First-principles data

HISS run on CaF6MgRb2 (space group #225) finished: K0 = 63 GPa
DFT-HSE06 run on AuBaGeIn2 (space group #107) finished: K0 = 53 GPa
DFT-PBEsol run on HfPtZn2 (space group F-43m) finished: K0 = 160 GPa
DFT-PBEsol run on CoGe2Al6 (space group P-62m) finished: K0 = 96 GPa
DFT-HSE06 run on InPd7 (space group #225) finished: K0 = 166 GPa
DFT-PBEsol run on Lu3N4Zr2 (space group #164) finished: K0 = 165 GPa
DFT-PBEsol run on Ni5SbSn (space group #123) finished: K0 = 166 GPa
rVV10 run on S5TeTiV2 (space group #156) finished: K0 = 46 GPa
MACE-MPA-0 (machine-learned potential) run on Hf3TiCN3 (space group Amm2) finished: K0 = 269 GPa
MACE-MPA-0 (machine-learned potential) run on CoCu5Al6 (space group C2/m) (remark: doubtful: it relaxed to a cell whose proportions differ from the given one's by over 8%) finished: K0 = 130 GPa
optPBE-vdW run on AlGeTe3 (space group #162) finished: K0 = 24 GPa
BEEF-vdW run on CoV2 (space group #140) finished: K0 = 204 GPa
PET-MAD-S 1.6 (machine-learned potential) run on Al5P2AsSb2 (space group I-4m2) finished: K0 = 64 GPa
DFT-PBEsol run on CHfNTi (space group #10) finished: K0 = 269 GPa
PET-OMAD-S+D3(BJ) (machine-learned potential) run on Ag2CaTe2 (space group #164) finished: K0 = 55 GPa
DFT-PBEsol run on CaMg3 (space group #221) finished: K0 = 31 GPa
DFT-HSE06 run on Nb2Sn (space group Cmmm) finished: K0 = 167 GPa
SevenNet-0 (machine-learned potential) run on Al3GaS4Te2 (space group #8) finished: K0 = 26 GPa
DFT-PBEsol run on Ag5F8In (space group #12) finished: K0 = 42 GPa
DFT-PBEsol run on AsS3Sc (space group #161) finished: K0 = 24 GPa
DFT-PBEsol run on GeMoSi (space group #123) finished: K0 = 199 GPa
DFT-PBEsol run on Al3NbNiRh (space group #139) finished: K0 = 175 GPa
DFT-PBEsol run on Ge5SiSn6 (space group #8) (remark: doubtful: it relaxed to a cell whose proportions differ from the given one's by over 8%) finished: K0 = 54 GPa
DFT-HSE06 run on AgBaLiY (space group #139) finished: K0 = 25 GPa